Simulation summary

[r2SCAN+rVV10] a free-standing (010) film of 4 cation layers cut from polar orthorhombic (Pca21) ZrO2, polar axis c, with 2 H2O taken up on each face per 27 Å² cell (remark: not checked against measurements; it may have no barrier to the lower form; only metastable): effective coordination number in cation layer 1 (counted from the surface, mean of both faces) = 6.7, effective coordination number in cation layer 2 (counted from the surface, mean of both faces) = 6.8
[r2SCAN+rVV10] a free-standing (100) film of 6 cation layers cut from non-polar orthorhombic (Pbcn) Hf0.5Zr0.5O2, indexed on a 4.9 × 5.7 × 5.2 Å cell, Hf and Zr in alternate planes, in-plane lattice relaxed, with areas as cut, bare (remark: not checked against measurements): effective coordination number in cation layer 1 (counted from the surface, mean of both faces) = 4.6, effective coordination number in cation layer 2 (counted from the surface, mean of both faces) = 5.9, effective coordination number in cation layer 3 (counted from the surface, mean of both faces) = 5.9